Computed values

BaCaAuSb (F-43m) was studied in GGA-PBEsol, where its electron effective mass equals 0.13 m0.
Within v2-sregTM, V5Fe (Cmmm) is found to have a N(E) within ~0.2 eV of EF of 1.012 states/eV per atom.
KNaMg2P2 (#99) was studied in r²SCAN, where its static relative permittivity equals 13.6.
HfZrTiN3 (#5) was studied in r2SCAN+SOC, where its N(E) within ~0.4 eV of EF equals 0.384 states/eV per atom.
Within AK13, Ba4Hf3SnO12 (#123) is found to have a one-third of the trace of the high-frequency dielectric tensor of 4.165, a long-wavelength refractive index n∞ averaged over polarisation directions of 2.041 and a birefringence (ne − no) of 0.005.
Within r²SCAN, SrYInSnO6 (#146) is found to have a volume of 14.1 Å^3/atom.
Ga2Al2BP5 (#160) was studied in mBEEF, where its electron effective mass equals 0.24 m0.
Within SevenNet-0 (machine-learned potential), In2Ga2AsSb3 (#25) (+2% biaxial strain in (100), no Poisson relaxation) (remark: without LO-TO splitting) is found to have a highest optical phonon frequency at Γ of 190 cm-1.